Calculated properties

1. LaPdZn (Pnma), +2% uniaxial strain along [001]: DFT (PBEsol) electronic DOS in a window of about ±0.4 eV centered on the Fermi energy 0.636 states/eV per atom, E_strained − E_unstrained 0.824 meV per atom, longitudinal stress in uniaxial tension (+) or compression (−) 0.765 GPa
2. tetragonal Ni9FeTi2 (P4/mmm): EAM (force field) mean atomic volume 11.8 Å³ per atom